| Formula | Space group | System | Functional | Remark | Result |
|---|---|---|---|---|---|
| corundum (Al2O3) | - | nitrogen–nitrogen defect pair (N_{O}–N_{O}), charge state +2, C1 symmetry | RPBE at r2SCAN's lattice | - | bond length N-N (at the defect) 1.306 Å |
| Mo(110)/monoclinic HfO2(010)/Mo(110) with an excess of 5.6 O atoms nm⁻² | - | Hf atom (bonded to 6 O at 2.02 to 2.19 Å and 1 Mo at 3.65 Å; 2.0 Å from the defect's centre; 3.1 Å into the monoclinic HfO2(010) from the electrode's outer plane) at an O vacancy (1.9 Å into the monoclinic HfO2(010) from the electrode's outer plane) in a stack | LAK ΔSCF on r2SCAN geometries | atoms' shifts narrowly missed their lab check; one small model of the interface; the frozen core made Hf's shifts 21% too large in test molecules | core-level Hf 4f binding-energy shift (relative to the same atom without the defect) -0.17 eV |
| gas-phase dissociative ionization e⁻ + HfCl3(NHMe) → HfCl2(NHMe)⁺ + Cl + 2 e⁻ | - | - | ωB97M-V//ωB97X-D3(BJ) | not checked against measurements | thermochemical threshold energy at 0 K 12.23 eV |
| CuAl2(112) surface | I4/mcm | outer planes as cut: Al2Cu2/Al/Al/Al2Cu2 at depths of 0.0/0.7/1.4/2.1 Å, axes: 6.0 × 6.0 × 4.9 Å | optB88-vdW//rev-vdW-DF2 | not checked against measurements | surface energy (at mid-range chemical potentials) 1.44 J/m2 |